intermetallic Ti₂WSn (Cmcm); BLYP; theoretical energy band gap 0.00 eV
NaAlSiS4 (I-4); vdW-DF-cx; theoretical energy band gap 3.98 eV